Calculated properties

We ran r²SCAN+rVV10 on orthorhombic As3La4S [Cmmm] and found that its interband ε_2 at 3 eV is 6.7 and its interband ε_2 at 5 eV is 7.6.